DFT results

According to HISS, a two-dimensional structure of HfVSe₃Te in Cm (1L) has a highest spin moment of any atom of 1.910 μ_B.
At the DFT-HSE06 level, neutral aluminum on the phosphorus site (Al(P)) (site 2 of 2) in ordered Ga₀.₅Al₂.₅N₂P in Cm (simulation box of 24 atoms) (remark: doubtful) shows a total spin moment per cell of 0.500 μ_B and a highest spin moment of any atom of 0.093 μ_B.
According to BEEF-vdW, a hafnium-on-calcium substitution (Hf(Ca)) in ordered Sr₀.₇₅Ca₀.₂₅Zn in P4/mmm (1 out of 4) has a N(E) within ~0.4 eV of E_F of 0.708 states/eV per atom.
At the DFT-PBEsol level, the (100) BaCuSe₂ surface in P4/nmm (9.1 Å thick film) (remark: doubtful) shows a N(E) within ~0.2 eV of E_F of 0.413 states/eV per atom.
At the DFT (LDA) level, the (100) K₂PtH₄ surface in P4₂/mnm (11.1 Å thick film) (remark: doubtful: it includes the strain energy of another functional's geometry) shows a γ_surf of 0.27 J m-2.
According to r2SCAN+D3(BJ), an oxygen-on-sulfur substitution (O(S)) in Ca₂SCl₂ in R-3m (1 out of 7) has an energy of substitution of -0.40 eV.
According to vdW-DF-C09, CoCuAl₅ in R3m has a magnetic moment per atom of 0.07 μ_B/atom.
According to DFT-r2SCAN, a bromine-on-sulfur substitution (Br(S)) in PdAsS in P2₁3 (1 out of 8) has a N(E) within ~0.4 eV of E_F of 0.374 states/eV per atom.
At the DFT-r2SCAN level, Ti₂Ir₂Au in P4/mbm shows a N(E) within ~0.4 eV of E_F of 0.555 states/eV per atom.
At the r2SCAN+SOC level, a copper-on-chromium substitution (Cu(Cr)) in Cr₃Si in Pm-3n (1 out of 24) shows a N(E) within ~0.4 eV of E_F of 0.696 states/eV per atom.
According to TASK, a chlorine-on-selenium substitution (Cl(Se)) (site 2 of 2) in Pb₃S₂Se in Cm (1 out of 6) has a computed maximum gap around the Fermi energy of 1.446 eV and a computed electronic gap between occupied and empty levels of 0.000 eV.
According to DFT-PBEsol, Sc substituting for Nb (site 1 of 3) in Nb5Ru in C2/m (1 in 20) has a N(E) within ~0.4 eV of E_F of 0.869 states/eV per atom.
According to GFN1-xTB (tight binding), Al2PAs in P4/mmm has an elastic stiffness coefficient c44 of 26.54 GPa, a ν_VRH of 0.297, an aggregate compressional wave velocity V_P of 6.049 km s⁻¹, an aggregate shear-wave velocity V_S of 3.252 km s⁻¹ and a Θ_D (elastic) of 422.5 K.
According to BEEF-vdW, a (101) slab of Pt₄Ag (≈10-Å-thick layer, film plane {531} in the underlying cubic frame, outermost Pt exchanged for Ni) has a work function Φ of 4.98 eV.
At the DFT (LDA) level, the (11-20) Rb₂NaRhCl₆ surface in P-3m1 (10.4 Å thick film) shows an E_vac − E_CBM of 4.54 eV.
At the sX-LDA level, Be₂Zn₃Se₅ in R3m shows a computed energy gap of 2.81 eV.
At the HSEsol level, the (001) RhAsTe surface in P2₁3 (6.2 Å thick film) shows a computed minimum direct energy gap of 0.802 eV.
At the DFT-r2SCAN level, the (10-10) ZrTiSn surface in P-62m (19.3 Å thick film) shows a work function Φ of 3.77 eV.
According to DFT-r2SCAN, a phosphorus-on-tellurium substitution (P(Te)) in α-TeO₂ in P4₁2₁2 (1 out of 8) has a total spin moment per cell of 1 μ_B and a highest spin moment of any atom of 0.065 μ_B.
According to GAM, a neutral oxygen monovacancy (V(O)) (next to 2 Hf and 1 Ir) in Hf₂WIrO₈ in Cmmm (simulation box of 24 atoms) has a total spin moment per cell of 0.096 μ_B and a highest spin moment of any atom of 0.049 μ_B.
At the rMS-RPBEl level, Ca₃Au₄Ge₂ in C2/m shows a N(E) within ~0.4 eV of E_F of 0.421 states/eV per atom.
At the DFT-PBEsol level, the (001) Zr₃NbN₃ surface in Cmcm (9.2 Å thick film) shows a work function Φ of 2.99 eV.
At the r2SCAN+SOC level, Ru substituting for In in rock-salt InSe in Fm-3m (1 in 16) shows a N(E) within ~0.4 eV of E_F of 0.373 states/eV per atom.
At the optB88-vdW level, neutral arsenic on the palladium site (As(Pd)) (site 2 of 3) in ordered LaPd₂As₁.₅P₀.₅ in P-4m2 (pure-element reservoirs, 40-atom supercell) (remark: doubtful: it includes the strain energy of another functional's geometry) shows an E_form of 1.93 eV.